{"compound": "WRuSi", "space_group": "F-43m", "method": "MACE-MPA-0 (machine-learned potential)", "B_0 [GPa]": 269}